Within LDA, MoRuN2 (P63/mmc) is found to have an average DOS within approximately ±0.4 eV of the Fermi level of 0.733 states/eV per atom.
Within PBE, As1 Ga5 N2 P1 Sb1 (Cm) (remark: doubtful) is found to have an average DOS within approximately ±0.4 eV of the Fermi level of 0.090 states/eV per atom.
Mo1 Si6 V1 W1 (Fmm2) was studied in PBE (remark: doubtful: the average over energy may be far from the value at the Fermi level itself, and can even change the other way), where its average DOS within approximately ±0.4 eV of the Fermi level equals 0.292 states/eV per atom.
A Pd atom occupying a Pt lattice site in Al2 Ni1 Pt1 (I4/mmm) (substitution level 1/8) was studied in r2SCAN+SOC, where its average DOS within approximately ±0.4 eV of the Fermi level equals 0.398 states/eV per atom.
S substituting for Sb in MgAgSb (I-4m2) (under +1.2% of biaxial strain in the (001) plane, 1 in 8) was studied in PBEsol, where its average DOS within approximately ±0.4 eV of the Fermi level equals 0.184 states/eV per atom.
Sb substituting for S in ZrSSe (P63mc) (1 in 8) was studied in PBE+D3(BJ) (remark: doubtful: this method may have relaxed the cell to another structure than the given one), where its average DOS within approximately ±0.4 eV of the Fermi level equals 0.443 states/eV per atom.
Within PBE, a vanadium atom occupying a Ta lattice site in C2 Nb2 Ta1 Ti1 (P3m1) (substitution level 1/4) is found to have an average DOS within approximately ±0.4 eV of the Fermi level of 0.613 states/eV per atom.
Al4 Co1 La1 (Pmma) was studied in RPBE, where its average DOS within approximately ±0.4 eV of the Fermi level equals 0.288 states/eV per atom.
C1 N1 Zr2 (R3̄m) was studied in LDA, where its average DOS within approximately ±0.4 eV of the Fermi level equals 0.250 states/eV per atom.
Neutral antisite Cd on the As sublattice in As1 Cd1 Pd5 (P4/mmm) (calculated in a cell of 28 atoms) was studied in PBEsol, where its average DOS within approximately ±0.4 eV of the Fermi level equals 0.503 states/eV per atom.
A neutral H interstitial in Au (gold) (calculated in a cell of 27 atoms) was studied in PBE+D3(BJ) (remark: doubtful), where its average DOS within approximately ±0.4 eV of the Fermi level equals 0.278 states/eV per atom.
La substituting for Y (next to 4 Mg and 8 Y) in MgY2 (R32) (1 in 16) was studied in PBEsol, where its average DOS within approximately ±0.4 eV of the Fermi level equals 1.280 states/eV per atom.
Within PBEsol, a Zr atom occupying a Lu lattice site in rock salt lutetium monosulfide (substitution level 1/16) is found to have an average DOS within approximately ±0.4 eV of the Fermi level of 0.393 states/eV per atom.
The neutral Cu vacancy in L12 AuCu₃ (Pm3̄m) (calculated in a cell of 32 atoms) was studied in PBEsol, where its average DOS within approximately ±0.4 eV of the Fermi level equals 0.288 states/eV per atom.
Cr1 Mn1 Sb2 (Pnnm) was studied in PBEsol, where its average DOS within approximately ±0.4 eV of the Fermi level equals 0.634 states/eV per atom, its spin polarization near the Fermi level equals -9.67 % and its highest spin magnetic moment among all atomic sites equals 2.886 Bohr magnetons.
LaNi₂B₂C (lanthanum nickel borocarbide) (I4/mmm) was studied in LAK, where its average DOS within approximately ±0.4 eV of the Fermi level equals 0.337 states/eV per atom.
Within PBE, Cr2 Nb1 (P6₃/mmc) is found to have an average DOS within approximately ±0.4 eV of the Fermi level of 1.115 states/eV per atom.
A Bi atom occupying a Sb lattice site (next to 8 Cu and 4 Ni) in Cu3 Ni3 Sb2 (P4̄m2) (substitution level 1/8) was studied in r²SCAN, where its average DOS within approximately ±0.4 eV of the Fermi level equals 0.484 states/eV per atom.
Within PBEsol, As5 Ca2 P1 (Cm) is found to have an average DOS within approximately ±0.4 eV of the Fermi level of 0.141 states/eV per atom and an enthalpy of mixing ΔH_mix from the C2/m end members CaAs₃ and CaP₃ of 9.374 meV per atom.
Within PBEsol, a Pd atom occupying a Ni lattice site (site 4 of 4) in Ni7 Pt1 (C2/m) (doped with 7.14% palladium) is found to have an average DOS within approximately ±0.4 eV of the Fermi level of 1.497 states/eV per atom, a spin polarization near the Fermi level of -58.17 %, a net magnetic moment of the simulation cell (spin only) of 9.262 Bohr magnetons and a highest spin magnetic moment among all atomic sites of 0.751 Bohr magnetons.
A neutral H interstitial in Cu (copper) (calculated in a cell of 27 atoms) was studied in PBE, where its average DOS within approximately ±0.4 eV of the Fermi level equals 0.280 states/eV per atom.
Within PBEsol, an As atom occupying a Sn lattice site in B4 Cd1 Sn1 (Pmmm) (doped with 12.5% arsenic) is found to have an average DOS within approximately ±0.4 eV of the Fermi level of 0.271 states/eV per atom.
Hf2 N2 Zr1 (R3̄m) was studied in WC, where its average DOS within approximately ±0.4 eV of the Fermi level equals 0.422 states/eV per atom.
A Sb atom occupying a Se lattice site (site 2 of 3) in Pt2 Se6 Sn1 (P3̄m1) (doped with 4.17% antimony) was studied in SCAN, where its average DOS within approximately ±0.4 eV of the Fermi level equals 0.184 states/eV per atom.